Within DFT-r2SCAN, BaSi2 in P4332 (-2.4% biaxial strain in the (001) plane) is found to have a lowest optical phonon at the zone centre (negative if imaginary) of 61.53 cm⁻¹. Within MACE-MPA-0 (machine-learned potential), SrPb$_{2}$SnTe$_{4}$ in P4/mmm, No. 123 (remark: without LO-TO splitting) is found to have a highest zone-center phonon of 125 cm⁻¹.